Computed values

Sc4Ir7Ge6 in Im-3m, cubic, Zn substituting for Ge, substitution level 1/12 / MS-B86bl / D(E) averaged from about 0.4 eV below to about 0.4 eV above EF: 0.424 states/eV per atom
MnCo2Ga8 in Cmmm, orthorhombic / DFT-PBEsol / bulk modulus B: 108 GPa
D022 TaPd3 in I4/mmm, Pb substituting for Ta, 1 in 9 / r²SCAN+rVV10 / D(E) averaged from about 0.4 eV below to about 0.4 eV above EF: 0.378 states/eV per atom
HfTi2SiO8 in Cmm2, orthorhombic, Bi substituting for Ti (site 2 of 2), substitution level 1/4 / DFT-HSE06 (remark: doubtful: it includes the strain energy of another functional's geometry) / substitution energy: 8.52 eV